First-principles data

Q: What does ωB97X-D3(BJ) give for gaseous BPhCl2⁻ (doublet, anion of: dichloro(phenyl)borane)?
A: The boron–carbon distance (centre to ligand) is 1.491 Å, the boron–chlorine distance (centre to ligand) is 1.818 Å, the angle between the B–C and B–Cl bonds is 123 degrees and the angle subtended at B by two Cl atoms is 114 degrees.